[DFT-HSE06] Pca21-phase HfO2 doped with 6.25% Al and 3.12% Ti (cation-site basis) and containing 1.56% compensating O vacancies (O-site basis), stress-free, one quasi-random Hf29Al2TiO63 cell, single domain, axis 1 the long one and 3 along the polarization as counted from fluorite (remark: not checked against measurements): piezoelectric tensor component e33 = -1.58 C/m², piezoelectric tensor component e31 = -2.49 C/m², piezoelectric tensor component e32 = -1.78 C/m², piezoelectric tensor component e15 = -0.42 C/m², piezoelectric tensor component e24 = 0.83 C/m²
[rev-vdW-DF2] the reaction PF2O* → PFO* + F* on Rh(211): TS P···F distance (bond cleavage) = 2.11 Å, ν‡ (magnitude of the imaginary frequency, fixed slab) = 188 cm-1, Bader charge on the adsorbate in the transition state (net) = -0.66 e, zero-point energy contribution to the forward activation barrier = -0.04 eV